Relaxed structures from a DFT study of one impact of a neutral 5 eV F atom on bare Mo(110); incident along the normal, on a line that passes 0.87 Å from Mo at the top and 0.84 Å from Mo 2.1 Å below the top

They can include metastable forms, forms that only their symmetry keeps from distorting, and reference structures, such as a clean host or a free molecule. Many lattices were held, and may come from another functional. Learned potentials proposed many of the starting structures, and made any amorphous part.

A slab after an impact (1 F and 130 Mo atoms), relaxed in r2SCAN with the first 26 atoms held:
131
Lattice="8.5316 -10.7249 0 13.7454 4.0218 0 0 0 22.8" pbc="T T F"
Mo 9.954 -10.055 2
Mo 7.584 -8.714 2
Mo 12.797 -8.714 2
Mo 10.428 -7.373 2
Mo 15.641 -7.373 2
Mo 8.058 -6.033 2
Mo 13.271 -6.033 2
Mo 18.485 -6.033 2
Mo 5.688 -4.692 2
Mo 10.902 -4.692 2
Mo 16.115 -4.692 2
Mo 3.318 -3.352 2
Mo 8.532 -3.352 2
Mo 13.745 -3.352 2
Mo 18.959 -3.352 2
Mo 6.162 -2.011 2
Mo 11.375 -2.011 2
Mo 16.589 -2.011 2
Mo 3.792 -0.67 2
Mo 9.006 -0.67 2
Mo 14.219 -0.67 2
Mo 6.636 0.67 2
Mo 11.849 0.67 2
Mo 9.479 2.011 2
Mo 14.693 2.011 2
Mo 12.323 3.352 2
Mo 11.375 -9.383 4.116
Mo 9.004 -8.044 4.118
Mo 14.219 -8.043 4.117
Mo 6.636 -6.701 4.117
Mo 11.848 -6.702 4.12
Mo 17.063 -6.703 4.114
Mo 9.48 -5.36 4.12
Mo 14.693 -5.361 4.119
Mo 19.907 -5.363 4.115
Mo 7.11 -4.022 4.119
Mo 12.322 -4.021 4.118
Mo 17.538 -4.021 4.119
Mo 4.74 -2.683 4.118
Mo 9.954 -2.684 4.121
Mo 15.167 -2.682 4.116
Mo 2.369 -1.341 4.115
Mo 7.583 -1.342 4.12
Mo 12.797 -1.342 4.118
Mo 18.01 -1.342 4.116
Mo 0 0.001 4.116
Mo 5.213 -0.002 4.117
Mo 10.428 -0.001 4.118
Mo 15.64 -0.001 4.119
Mo 8.057 1.34 4.117
Mo 13.271 1.341 4.115
Mo 10.902 2.68 4.117
Mo 9.954 -10.056 6.358
Mo 7.581 -8.716 6.359
Mo 12.796 -8.715 6.362
Mo 10.427 -7.37 6.364
Mo 15.637 -7.372 6.359
Mo 8.057 -6.03 6.364
Mo 13.27 -6.032 6.36
Mo 18.481 -6.033 6.36
Mo 5.689 -4.695 6.362
Mo 10.901 -4.689 6.376
Mo 16.113 -4.693 6.36
Mo 3.321 -3.352 6.362
Mo 8.531 -3.353 6.374
Mo 18.962 -3.352 6.36
Mo 13.745 -3.349 6.363
Mo 6.163 -2.01 6.361
Mo 11.375 -2.014 6.369
Mo 16.589 -2.01 6.36
Mo 3.795 -0.669 6.36
Mo 9.007 -0.672 6.365
Mo 14.217 -0.672 6.359
Mo 6.638 0.67 6.363
Mo 11.853 0.673 6.36
Mo 9.478 2.011 6.358
Mo 14.698 2.011 6.36
Mo 12.323 3.351 6.357
Mo 11.378 -9.378 8.606
Mo 9.007 -8.052 8.595
Mo 14.217 -8.04 8.608
Mo 6.64 -6.701 8.612
Mo 11.845 -6.698 8.605
Mo 17.061 -6.706 8.601
Mo 9.48 -5.353 8.636
Mo 14.69 -5.365 8.602
Mo 19.905 -5.368 8.603
Mo 7.095 -4.012 8.611
Mo 12.326 -4.03 8.622
Mo 17.537 -4.021 8.606
Mo 4.741 -2.677 8.603
Mo 9.949 -2.687 8.635
Mo 15.167 -2.685 8.611
Mo 2.372 -1.337 8.602
Mo 7.587 -1.345 8.611
Mo 12.793 -1.339 8.617
Mo 18.009 -1.342 8.608
Mo 0.004 -0.002 8.601
Mo 5.216 -0.002 8.608
Mo 10.423 0.009 8.597
Mo 15.641 0.001 8.608
Mo 8.055 1.339 8.602
Mo 13.272 1.344 8.603
Mo 10.898 2.684 8.601
Mo 9.964 -10.061 10.728
Mo 7.592 -8.74 10.705
Mo 12.801 -8.717 10.721
Mo 10.414 -7.357 10.725
Mo 15.649 -7.383 10.716
Mo 8.02 -6.075 10.697
Mo 13.252 -6.012 10.74
Mo 18.487 -6.03 10.717
Mo 5.685 -4.673 10.719
Mo 16.121 -4.69 10.725
Mo 3.322 -3.352 10.721
Mo 13.759 -3.369 10.712
Mo 18.946 -3.359 10.726
Mo 6.183 -2.027 10.735
Mo 16.594 -2.015 10.723
Mo 11.411 -1.946 10.707
Mo 3.784 -0.658 10.719
Mo 9.006 -0.66 10.717
Mo 14.237 -0.658 10.728
Mo 6.626 0.68 10.728
Mo 11.837 0.683 10.706
Mo 9.468 2.026 10.73
Mo 14.692 2.012 10.715
Mo 12.327 3.352 10.733
Mo 10.902 -4.766 10.796
Mo 8.534 -3.284 10.795
F 9.859 -3.841 12.414
